Simulation summary

Within r2SCAN meta-GGA, MnFe3Al4 in P4/mmm is found to have a ρ_calc of 5.26 g/cc, a decomposition energy (negative if stable) of 6 meV per atom, a crystal binding energy relative to isolated atoms of 4.21 eV/atom and a total DOS at the Fermi energy of 0.40 per eV per atom.
Within r2SCAN meta-GGA, brownmillerite (AlCa₂FeO₅) is found to have a ρ_calc of 3.75 g/cc, a decomposition energy (negative if stable) of 7 meV per atom and a crystal binding energy relative to isolated atoms of 5.81 eV/atom. In experiments on AlCa2FeO5 (Ima2), the density is 3.73 g/cm³ (brownmillerite).
Ta₂Cu intermetallic in I4/mmm was studied in r2SCAN meta-GGA, where its ρ_calc equals 14.70 g/cc, its decomposition energy (negative if stable) equals 177 meV per atom, its crystal binding energy relative to isolated atoms equals 6.43 eV/atom and its total DOS at the Fermi energy equals 0.69 per eV per atom.
Within r2SCAN meta-GGA, In2VO5 in Pnma is found to have a ρ_calc of 6.40 g/cc, a decomposition energy (negative if stable) of 9 meV per atom and a crystal binding energy relative to isolated atoms of 5.10 eV/atom. Experiment gives In2VO5 (Pnma) a density of 6.52 g/cm³ (single crystal, measured density).
PtSi2 in Pnnm was studied in r2SCAN meta-GGA, where its ρ_calc equals 8.70 g/cc, its decomposition energy (negative if stable) equals 42 meV per atom, its crystal binding energy relative to isolated atoms equals 5.42 eV/atom and its total DOS at the Fermi energy equals 0.33 per eV per atom.
Within r2SCAN meta-GGA, magnesium hafnium tantalum nitride (Mg₄HfTa₇N₁₂) in P3̄1m is found to have a ρ_calc of 11.44 g/cc, a decomposition energy (negative if stable) of -13 meV per atom, a crystal binding energy relative to isolated atoms of 6.73 eV/atom and a total DOS at the Fermi energy of 0.13 per eV per atom.
scandium hafnium nitride (ScHf₃N₄) in C2/m was studied in r2SCAN meta-GGA, where its ρ_calc equals 11.48 g/cc, its decomposition energy (negative if stable) equals 7 meV per atom, its crystal binding energy relative to isolated atoms equals 7.29 eV/atom and its total DOS at the Fermi energy equals 0.26 per eV per atom.
La4AuO4I3 in Amm2 was studied in r2SCAN+rVV10, where its ρ_calc equals 6.81 g/cc, its decomposition energy (negative if stable) equals 39 meV per atom and its crystal binding energy relative to isolated atoms equals 5.91 eV/atom.